{"formula": "zinc manganese fluoride ZnMnF6", "sg": "P-31c, No. 163", "xc": "r²SCAN+U", "mean atoms-in-molecules (AIM) basin volume for Zn [Å^3]": 8.5, "mean atoms-in-molecules (AIM) basin volume for Mn [Å^3]": 6.2, "mean atoms-in-molecules (AIM) basin volume for F [Å^3]": 12.7}
{"formula": "bismuth cadmium iridium oxide BiCdIrO6", "sg": "P-31c, No. 163", "xc": "r2SCAN", "mean atoms-in-molecules (AIM) basin volume for Bi [Å^3]": 14.7, "mean atoms-in-molecules (AIM) basin volume for Cd [Å^3]": 14.8, "mean atoms-in-molecules (AIM) basin volume for Ir [Å^3]": 10.8, "mean atoms-in-molecules (AIM) basin volume for O [Å^3]": 13.1}